{"compound": "the gas-phase dissociative ionization e⁻ + Co(CO)(NO)(thf) → Co(CO)(thf) + NO⁺ + 2 e⁻", "system": "thf: tetrahydrofuran", "method": "ωB97M-V//ωB97X-D3(BJ)", "remark": "not checked against measurements; spin-contaminated", "thermodynamic threshold energy at 0 K [eV]": 11.00}
{"compound": "one additional B atom incorporated in an amorphous WSi2 matrix", "system": "in one cell, at the most stable site, with nearby atoms Si 1.97, Si 2.04, Si 2.10, W 2.24, W 2.25, W 2.32 Å away", "method": "r²SCAN", "remark": "a learned potential made the glass", "wavenumber of the lowest of three localised boron modes in a rigid host [cm^-1]": 486, "intermediate of the three vibrational eigenfrequencies of the B atom in a static host [cm^-1]": 631, "boron vibrational wavenumber in the fixed host (highest of three modes) [cm^-1]": 686}